Relaxed structures from a DFT study of the reaction Si-O + HCl → Si-Cl + H-O of one molecule with one Si-O bond in amorphous La2Si2O7

They can include metastable forms, forms that only their symmetry keeps from distorting, and reference structures, such as a clean host or a free molecule. Many lattices were held, and may come from another functional. Learned potentials proposed many of the starting structures, and made any amorphous part.

A cell of the film with the gas or its products, at a minimum along the reaction's path (1 Cl, 1 H, 20 La, 70 O and 20 Si atoms), relaxed in r2SCAN+rVV10:
112
Lattice="11.6534 -0.298 -0.0912 -0.302 11.5676 0.1782 -0.0929 0.1776 11.7196" pbc="T T T"
La 6.602 5.482 0.143
Si 11.459 5.964 0.133
O 1.021 7.322 0.195
Si 2.924 10.873 0.172
O 4.949 3.442 0.304
La 8.367 2.016 0.758
La 9.084 8.687 0.82
O 0.45 4.877 0.9
Cl 1.843 2.245 1.078
O 10.397 6.422 1.3
O 9.931 10.986 1.261
O 5.386 8.04 1.39
La 3.046 7.377 1.536
O 3.491 11.257 1.632
O 6.209 1.427 1.704
Si 5.519 2.879 1.696
O 6.781 3.901 1.964
O 7.462 6.685 2.199
H 0.5 4.417 2.314
O 3.822 5.495 2.442
O 7.507 9.298 2.47
Si 10.123 0.016 2.601
O 11.098 1.361 2.622
O 9.335 3.355 2.569
Si 6.5 7.996 2.574
O 8.623 0.581 2.849
Si 10.787 6.699 2.887
O 4.533 2.977 3.003
O 10.2 8.209 3.017
O 2.67 9.15 3.031
Si 3.146 10.702 3.122
O 0.377 3.949 3.193
Si 10.614 2.773 3.307
O 0.742 7.059 3.278
Si 4.171 4.496 3.642
O 1.784 11.457 3.658
La 7.851 4.883 3.777
O 10.176 5.64 3.914
La 6.511 0.683 4.043
O 10.332 10.655 3.993
O 6.131 7.945 4.156
O 4.318 10.974 4.16
La 0.557 9.486 4.263
La 1.717 1.934 4.448
O 2.855 4.13 4.545
O 5.405 4.998 4.565
La 8.556 8.998 4.71
O 10.685 2.595 4.897
La 0.818 5.357 5.137
O 7.186 2.462 5.5
O 8.149 6.752 5.677
O 7.98 11.095 5.741
O 3.455 1.597 5.763
O 10.546 8.376 5.804
O 8.708 4.337 6.18
La 5.695 6.969 6.273
O 1.199 7.536 6.448
O 3.327 6.073 6.46
O 1.008 10.366 6.46
O 5.618 11.163 6.457
La 9.595 1.298 6.596
O 1.255 3.69 6.646
O 3.636 8.664 6.619
O 0.567 1.196 6.708
Si 9.012 5.849 6.7
O 10.677 5.963 6.676
Si 7.376 3.455 6.781
La 3.93 3.587 6.884
Si 11.308 7.491 6.877
La 3.425 11.08 6.895
Si 7.01 10.621 6.993
O 6.187 4.474 7.104
Si 2.736 7.436 7.079
O 7.245 9.034 7.215
Si 0.117 11.191 7.535
Si 0.857 2.54 7.717
O 10.177 10.768 7.673
O 8.13 2.707 7.994
O 7.826 -0.063 8.107
O 8.633 6.089 8.238
O 11.067 2.345 8.361
O 11.219 7.977 8.373
O 2.181 2.239 8.531
O 4.768 1.827 8.607
O 2.61 7.297 8.742
O 5.235 7.272 8.751
O 3.897 4.918 9.024
O 0.857 11.109 8.976
La 8.9 8.37 9.083
O 4.594 10.655 9.07
Si 3.968 6.475 9.396
Si 5 0.561 9.546
La 9.546 4.003 9.506
Si 7.831 0.06 9.744
La 1.042 9.033 10.158
O 6.434 0.666 10.343
O 9 1.005 10.286
La 3.336 3.105 10.355
O 1.199 4.032 10.379
O 10.601 5.913 10.492
O 7.626 10.105 10.468
La 11.235 0.173 10.588
La 5.473 8.898 10.612
O 3.842 0.623 10.744
O 10.433 9.383 10.68
O 4.102 6.755 10.995
O 7.591 7.571 10.959
O 7.978 4.053 11.122
O 3.261 9.538 11.445
O 10.698 2.639 11.477
Si 0.436 3.7 11.708
O 1.231 11.059 11.738

A cell of the film after the reaction (1 Cl, 1 H, 20 La, 70 O and 20 Si atoms), relaxed in r2SCAN+rVV10:
112
Lattice="11.6534 -0.298 -0.0912 -0.302 11.5676 0.1782 -0.0929 0.1776 11.7196" pbc="T T T"
Si 11.46 5.976 0.146
La 6.61 5.498 0.151
O 1.019 7.339 0.216
Si 2.928 10.882 0.166
O 4.951 3.461 0.311
La 8.371 2.03 0.758
La 9.086 8.704 0.823
O 0.453 4.889 0.909
Cl 1.841 2.251 1.076
O 10.392 6.427 1.31
O 9.937 11.002 1.26
O 5.39 8.043 1.393
La 3.048 7.386 1.543
O 3.5 11.26 1.625
O 6.212 1.441 1.705
Si 5.522 2.894 1.7
O 6.785 3.915 1.969
O 7.464 6.692 2.208
H 0.507 4.426 2.322
O 3.808 5.504 2.46
O 7.508 9.307 2.472
Si 10.124 0.029 2.601
O 11.1 1.373 2.631
O 9.335 3.364 2.58
Si 6.502 8.004 2.579
O 8.624 0.591 2.848
Si 10.783 6.707 2.896
O 4.538 2.987 3.009
O 10.197 8.218 3.021
O 2.675 9.162 3.035
Si 3.15 10.716 3.118
O 0.381 3.959 3.202
Si 10.617 2.785 3.316
O 0.738 7.069 3.288
O 1.785 11.474 3.64
Si 4.167 4.5 3.653
La 7.851 4.889 3.788
O 10.173 5.647 3.924
La 6.511 0.698 4.046
O 10.331 10.665 3.992
O 6.132 7.956 4.161
O 4.322 10.993 4.154
La 0.559 9.499 4.253
La 1.707 1.929 4.464
O 2.856 4.126 4.56
O 5.4 5.004 4.577
La 8.557 9.013 4.713
O 10.691 2.607 4.907
La 0.823 5.365 5.145
O 7.186 2.481 5.507
O 8.15 6.765 5.681
O 7.98 11.111 5.749
O 3.444 1.601 5.782
O 10.547 8.394 5.808
O 8.712 4.351 6.194
La 5.696 6.982 6.28
O 1.006 10.405 6.428
O 3.327 6.09 6.462
O 1.2 7.554 6.452
O 5.614 11.18 6.463
La 9.595 1.312 6.61
O 3.635 8.683 6.638
O 0.561 1.219 6.722
O 1.259 3.714 6.676
Si 9.014 5.865 6.705
O 10.68 5.978 6.679
Si 7.378 3.47 6.791
La 3.934 3.599 6.885
Si 11.308 7.506 6.879
La 3.422 11.095 6.93
Si 7.005 10.638 6.998
O 6.19 4.492 7.113
Si 2.736 7.45 7.086
O 7.241 9.05 7.219
Si 0.126 11.205 7.532
Si 0.854 2.558 7.737
O 10.188 10.783 7.691
O 8.129 2.721 8.005
O 7.829 -0.051 8.113
O 8.637 6.111 8.242
O 11.062 2.363 8.376
O 11.218 7.992 8.374
O 4.764 1.836 8.604
O 2.167 2.234 8.561
O 2.608 7.306 8.749
O 5.234 7.279 8.758
O 3.896 4.927 9.022
O 0.894 11.095 8.954
La 8.899 8.396 9.08
O 4.626 10.67 9.086
Si 3.966 6.482 9.401
La 9.552 4.028 9.509
Si 5.014 0.581 9.554
Si 7.834 0.079 9.751
La 1.037 9.035 10.167
O 6.447 0.71 10.346
O 9.012 1.015 10.288
La 3.34 3.121 10.362
O 1.207 4.059 10.385
O 10.61 5.931 10.499
O 7.617 10.125 10.479
La 11.245 0.192 10.585
La 5.475 8.903 10.615
O 3.852 0.635 10.745
O 10.432 9.405 10.678
O 4.099 6.757 11
O 7.599 7.588 10.964
O 7.983 4.07 11.126
O 3.262 9.546 11.439
O 10.703 2.656 11.476
Si 0.441 3.717 11.709
O 1.236 11.073 11.732

A cell of the film with the gas or its products, at a minimum along the reaction's path (1 Cl, 1 H, 20 La, 70 O and 20 Si atoms), relaxed in r2SCAN+rVV10:
112
Lattice="11.8269 -0.1896 -0.4347 -0.1991 11.0832 0.3887 -0.4164 0.3654 11.9932" pbc="T T T"
Si 11.723 5.195 -0.11
La 5.817 4.51 0.052
O 3.354 4.518 0.166
O 5.395 -0.039 0.283
O 0.705 4.065 0.826
O 10.721 5.976 0.87
O 4.795 6.856 1.071
La 7.517 10.121 1.171
Si 2.313 4.143 1.34
O 8.532 1.208 1.374
O 9.612 8.603 1.382
La 0.134 1.405 1.591
O 6.41 2.865 1.588
O 2.494 2.603 1.821
O 1.065 8.892 1.924
O 7.076 7.858 2.051
La 4.538 1.225 2.244
Si 7.794 2.3 2.301
La 8.839 6.288 2.406
Si 5.779 6.979 2.366
O 1.963 0.353 2.621
O 8.91 3.556 2.682
O 2.213 5.086 2.667
O 6.257 5.467 2.663
Si 10.02 9.225 2.811
O 3.49 9.699 2.787
O 11.078 10.445 2.85
O 11.48 2.644 2.894
Si 1.841 9.825 3.014
O 5.979 10.243 3.046
La 0.868 6.875 3.427
Si 10.357 3.599 3.542
O 8.689 9.79 3.525
O 10.855 5.171 3.552
O 4.916 7.676 3.558
Si 4.817 9.305 3.641
O 7.22 1.705 3.691
O 10.632 7.949 3.666
O 4.294 2.631 3.995
La 2.048 2.97 4.414
O 1.545 9.109 4.457
La 5.548 4.348 4.765
O 8.394 6.24 4.758
O 10.126 3.351 5.122
O 4.772 9.754 5.186
La 7.257 10.703 5.176
O 3.271 4.878 5.399
La 11.154 9.784 5.353
O 0.4 1.18 5.669
O 1.437 6.745 5.884
O 6.018 6.629 6.044
Si 7.623 6.933 6.024
La 10.578 5.525 6.124
Cl 7.711 2.453 6.191
O 7.813 8.536 6.19
O 0.928 4.214 6.449
Si 2.099 5.35 6.439
La 3.019 8.841 6.368
O 9.402 10.942 6.363
O 2.79 1.841 6.474
Si 1.559 0.862 6.772
La 10.549 1.768 6.807
O 5.738 4.31 7.147
O 10.618 8.422 7.182
O 1.412 10.31 7.175
O 8.419 6.174 7.289
H 7.753 2.658 7.518
O 6.62 10.89 7.714
O 2.801 5.366 7.926
O 3.936 10.62 7.907
Si 5.464 0.251 8.043
O 5.178 1.907 8.061
O 10.285 3.861 8.202
La 5.011 6.466 8.19
O 1.033 1.262 8.278
La 8.513 9.486 8.279
Si 5.779 3.37 8.422
Si 11.189 7.758 8.539
O 3.142 8.016 8.491
O -0.042 6.498 8.607
O 9.955 0.339 8.749
La 2.663 2.996 8.68
O 7.351 3.136 8.949
O 6.903 7.679 9.257
Si 11.208 3.766 9.534
O 4.933 4.212 9.527
La 8.493 5.657 9.557
O 9.901 7.654 9.568
La 2.382 10.153 9.636
O 0.964 4.128 9.837
O 0.436 8.833 9.822
La 1.962 6.504 10.068
O 5.326 11.023 10.06
Si 9.999 0.96 10.219
O 3.399 1.324 10.303
O 10.888 2.347 10.306
O 8.452 1.377 10.631
Si 7.459 2.641 10.584
O 10.555 4.918 10.552
O 4.458 6.672 10.581
Si 4.888 0.935 10.812
Si 7.062 8.118 10.842
O 5.928 2.217 10.895
O 8.153 9.305 10.925
O 7.752 4.033 11.282
O 2.958 8.699 11.326
O 5.695 8.806 11.466
O 7.363 6.694 11.587
Si 4.322 7.94 11.6
La 10.779 8.734 11.648
O 10.484 11.14 11.754
O 0.496 6.903 11.861

A cell of the film with the gas or its products, at a minimum along the reaction's path (1 Cl, 1 H, 20 La, 70 O and 20 Si atoms), relaxed in r2SCAN+rVV10:
112
Lattice="11.8269 -0.1896 -0.4347 -0.1991 11.0832 0.3887 -0.4164 0.3654 11.9932" pbc="T T T"
La 5.955 4.508 0.091
O 5.342 0.002 0.238
O 3.467 4.396 0.158
Si -0.084 5.375 0.282
O 0.736 4.045 0.739
O 10.731 5.941 0.84
O 4.827 6.795 1.031
La 7.45 10.113 1.162
Si 2.341 4.095 1.268
O 9.557 8.648 1.334
La 0.172 1.408 1.506
O 8.268 1.085 1.715
O 6.299 2.88 1.716
O 2.412 2.545 1.76
O 1.091 8.819 1.932
O 7.072 7.882 2.025
La 4.4 1.179 2.191
Si 5.8 6.968 2.333
La 8.879 6.313 2.407
O 1.96 0.311 2.541
Si 7.64 2.331 2.508
O 2.227 5.043 2.583
O 6.326 5.473 2.635
O 8.833 3.557 2.692
O 11.077 10.456 2.736
O 11.396 2.592 2.831
Si 10.04 9.222 2.757
O 3.474 9.654 2.849
Si 1.817 9.786 3.019
O 5.939 10.241 3.076
La 0.902 6.827 3.418
Si 10.298 3.561 3.51
O 10.871 5.107 3.526
O 4.931 7.632 3.539
O 10.7 7.921 3.532
O 8.789 9.721 3.649
Si 4.814 9.259 3.683
O 4.115 2.589 3.944
O 7.08 1.931 3.979
La 1.921 2.995 4.369
O 1.491 9.14 4.482
La 5.402 4.282 4.677
O 8.571 6.362 4.756
O 10.044 3.298 5.088
La 7.245 10.76 5.147
O 3.104 5.019 5.235
O 4.781 9.643 5.244
La 11.049 9.801 5.315
O 0.31 1.164 5.649
O 1.256 6.768 5.911
O 6.176 6.352 6.027
Si 7.705 6.928 6.017
La 10.602 5.525 6.112
O 7.657 8.542 6.211
O 2.736 1.782 6.382
Si 2.026 5.403 6.396
La 2.942 8.898 6.407
O 9.32 10.99 6.358
Cl 7.589 3.329 6.495
O 0.935 4.184 6.456
Si 1.469 0.868 6.755
La 10.463 1.816 6.804
O 4.912 4.133 7.099
O 10.578 8.548 7.216
O 1.349 10.328 7.23
O 8.562 6.285 7.293
O 6.658 11.001 7.654
O 2.749 5.466 7.87
Si 6.089 3.414 7.98
O 3.978 10.691 8.003
Si 5.537 0.317 8.074
O 5.33 1.969 8.11
La 5.038 6.464 8.095
O 0.983 1.363 8.24
O 10.352 3.884 8.155
La 8.456 9.472 8.271
La 2.771 3.02 8.433
Si 11.154 7.821 8.541
O 3.123 8.081 8.499
O -0.064 6.577 8.572
H 8.101 1.756 8.722
O 9.598 0.552 8.774
O 7.675 2.573 9.076
O 6.216 4.569 9.149
O 6.887 7.686 9.219
Si 11.265 3.766 9.491
La 8.469 5.618 9.542
O 9.884 7.692 9.581
La 2.387 10.174 9.678
O 1.023 4.103 9.769
O 0.414 8.88 9.834
La 1.923 6.52 9.994
O 5.501 11.132 10.097
O 3.465 1.396 10.185
Si 9.974 0.978 10.272
O 10.851 2.374 10.292
O 10.605 4.939 10.485
O 4.441 6.556 10.527
Si 4.923 1.028 10.781
Si 7.531 2.562 10.76
Si 7.043 8.115 10.805
O 8.103 9.326 10.892
O 5.919 2.354 10.97
O 8.539 1.306 11.082
O 2.939 8.61 11.294
O 7.872 3.979 11.365
O 5.641 8.761 11.395
Si 4.305 7.841 11.54
O 7.359 6.697 11.565
La 10.799 8.696 11.647
O 10.655 11.09 11.587
O 0.523 6.901 11.854

A cell of the film after the reaction (1 Cl, 1 H, 20 La, 70 O and 20 Si atoms), relaxed in r2SCAN+rVV10:
112
Lattice="11.8269 -0.1896 -0.4347 -0.1991 11.0832 0.3887 -0.4164 0.3654 11.9932" pbc="T T T"
La 6.107 4.385 -0.012
O 5.437 0.152 0.22
Si 0.078 5.317 0.348
O 3.833 3.838 0.609
O 0.977 3.994 0.712
O 10.925 5.835 0.977
O 4.763 6.811 1.037
La 7.492 10.133 1.131
O 9.654 8.581 1.351
O 8.633 1.059 1.54
O 6.571 2.773 1.512
Si 2.472 3.925 1.471
La 0.232 1.322 1.613
O 7.153 7.883 1.838
La 4.595 1.403 2.224
O 2.293 2.458 2.172
Si 5.937 6.919 2.155
O 0.968 8.651 2.152
Si 7.851 2.187 2.366
O 6.498 5.414 2.351
La 8.975 6.279 2.397
O 2.133 11.088 2.451
O 2.352 5.038 2.635
O 8.925 3.455 2.749
Si 10.047 9.194 2.789
O 11.055 10.464 2.771
O 11.503 2.584 2.96
Si 1.792 9.684 3.115
O 5.569 10.089 3.057
La 0.971 6.733 3.501
O 3.181 8.795 3.454
Si 10.358 3.518 3.605
O 10.898 5.083 3.599
O 5.246 7.368 3.563
O 8.708 9.716 3.555
O 7.09 1.57 3.661
O 10.671 7.935 3.651
Si 4.765 8.926 3.83
O 4.216 2.863 4.003
La 1.952 3.096 4.535
La 5.197 4.814 4.533
O 8.462 6.332 4.695
O 1.251 9.732 4.657
La 7.141 10.62 5.149
O 10.05 3.32 5.182
O 2.972 5.503 5.168
O 4.925 9.248 5.406
La 10.939 9.897 5.382
O 0.107 1.258 5.827
Si 7.721 6.921 6.016
O 1.104 7.008 6.027
La 10.598 5.559 6.107
O 6.189 6.377 6.133
Cl 7.311 3.326 6.173
O 7.727 8.525 6.223
O 2.588 1.834 6.447
Si 1.968 5.672 6.44
La 2.801 9.121 6.353
O 9.127 11.045 6.385
O 0.979 4.374 6.46
Si 1.286 0.989 6.902
O 4.628 4.247 6.931
La 10.19 1.837 6.963
O 8.62 6.269 7.244
O 10.5 8.694 7.312
O 1.22 10.459 7.442
Si 5.873 3.56 7.676
O 6.652 11.151 7.716
O 3.92 10.822 7.825
O 2.709 5.66 7.89
Si 5.44 0.425 7.998
O 5.278 2.084 8.038
La 4.984 6.645 8.106
O 10.355 3.975 8.219
La 8.405 9.507 8.338
H 7.641 1.501 8.383
O 0.875 1.588 8.36
La 2.685 3.153 8.478
O 3.125 8.258 8.471
O -0.172 6.668 8.582
Si 11.096 7.924 8.587
O 9.928 0.239 8.824
O 7.903 2.363 8.786
O 6.261 4.595 8.865
O 6.89 7.678 9.219
Si 11.28 3.777 9.542
La 8.544 5.623 9.475
O 9.862 7.76 9.661
La 2.427 10.266 9.682
O 1.031 4.215 9.811
La 1.822 6.699 9.895
O 0.428 8.897 9.876
O 5.282 11.119 10.004
O 3.453 1.538 10.201
O 10.883 2.331 10.243
Si 10.093 0.877 10.279
Si 7.652 2.451 10.437
O 4.289 6.462 10.544
O 10.663 4.911 10.601
Si 4.92 1.112 10.737
O 6.038 2.336 10.721
Si 7.016 8.076 10.822
O 8.57 1.175 10.914
O 8.005 3.878 11.027
O 8.002 9.337 10.97
O 2.896 8.626 11.277
O 5.565 8.678 11.317
O 7.37 6.635 11.521
Si 4.226 7.789 11.524
La 10.914 8.674 11.717
O 10.744 11.082 11.715
O 0.621 6.888 11.899

A cell of the film after the gas was taken out (20 La, 70 O and 20 Si atoms), relaxed in r2SCAN+rVV10:
110
Lattice="11.8269 -0.1896 -0.4347 -0.1991 11.0832 0.3887 -0.4164 0.3654 11.9932" pbc="T T T"
O 5.815 -0.001 0.233
La 5.957 4.404 0.212
O 10.662 5.895 0.635
O 3.636 3.716 0.673
O 0.801 4.074 0.771
O 4.785 6.65 1.007
La 11.667 1.122 1.247
La 7.722 10.054 1.283
Si 2.266 3.901 1.546
O 9.806 8.389 1.653
O 8.738 1.042 1.793
La 4.175 1.23 1.836
O 6.527 2.707 1.823
O 7.088 7.788 1.904
O 1.124 8.418 1.958
O 1.579 11.088 1.993
O 2.022 2.416 2.19
La 8.88 6.169 2.269
Si 5.801 6.913 2.276
Si 7.918 2.203 2.549
O 3.522 9.699 2.55
O 6.334 5.403 2.573
O 8.981 3.535 2.657
Si 1.845 9.673 2.703
O 2.274 4.954 2.78
O 6.003 10.162 2.98
O 11.093 10.357 2.997
Si 10.179 9.004 3.107
O 11.44 2.468 3.227
O 10.882 5.14 3.42
O 4.928 7.644 3.425
Si 4.77 9.266 3.504
Si 10.36 3.6 3.616
O 4.224 2.221 3.847
La 1.111 6.81 3.758
O 8.813 9.545 3.804
O 7.498 1.86 4.094
O 10.921 7.891 4.061
O 1.669 9.387 4.3
La 5.795 3.884 4.516
La 2.066 3.01 4.559
O 8.422 6.419 4.671
O 4.662 9.709 5.051
La 7.045 10.564 5.105
O 9.901 3.557 5.169
O 3.66 4.489 5.51
La 10.863 10.308 5.544
O 1.12 5.096 5.764
O 2.782 7.045 5.761
La 10.487 5.698 5.973
O 6.075 6.045 5.973
Si 7.523 6.795 5.98
O 11.423 1.333 6.284
Si 2.628 5.507 6.267
O 7.228 8.368 6.377
La 2.839 9.374 6.37
O 8.914 10.959 6.396
O 6.992 3.373 6.519
La 9.146 2.052 6.81
O 2.138 2.258 6.834
O 6.709 0.175 7.11
O 8.47 6.204 7.226
O 10.36 8.814 7.275
O 1.115 10.719 7.273
Si 1.025 1.184 7.369
O 2.953 5.359 7.875
Si 5.427 0.58 7.97
O 5.187 2.252 8.046
Si 6.387 3.394 7.989
La 5.033 6.833 7.976
O 3.813 11.032 7.983
O 10.293 3.888 8.077
O -0.13 6.835 8.307
La 8.267 9.529 8.329
Si 11.042 7.999 8.487
O 3.141 8.292 8.463
O 5.943 4.744 8.735
O 9.594 0.397 8.762
O 7.663 2.828 8.925
O 1.257 1.228 8.974
La 2.83 3.026 8.952
O 6.873 7.696 9.306
Si 11.19 3.688 9.402
La 8.441 5.672 9.517
O 9.826 7.722 9.563
O 0.945 4.175 9.72
La 1.813 6.687 9.713
O 0.356 8.962 9.797
La 2.368 10.263 9.805
O 5.554 11.257 9.935
Si 9.898 0.927 10.232
O 10.82 2.295 10.213
O 10.565 4.83 10.445
O 3.558 1.293 10.538
O 4.216 6.39 10.528
Si 7.519 2.661 10.573
Si 5.12 1 10.809
O 5.9 2.473 10.826
O 8.429 1.373 10.94
Si 6.923 8.055 10.924
O 8.009 9.222 11.151
O 7.819 4.048 11.276
O 2.801 8.511 11.317
O 5.447 8.662 11.304
Si 4.151 7.698 11.522
O 7.214 6.604 11.615
O 0.501 6.839 11.649
La 10.834 8.617 11.715
O 10.38 11.042 11.717
Si -0.482 5.692 12.17
